When an intermediate of the gas-phase reaction WCl5 + Si(OCH3)(OSiH3)3 → W(OSi(OSiH3)3)Cl4 + CH3Cl (doublet, whose only reacting bonds are the old W-Cl and the new W-O; second reactant: a molecular model of a methoxy group; surface modeled: silica) is calculated with ωB97X-D3(BJ), the S − S(separated reactants) at 298 K and 1 bar is -177.4 J/(mol K), the Hirshfeld charge of the first reactant fragment is 0.13 e and the integrated spin density on the atoms of reactant 1 is 0.01.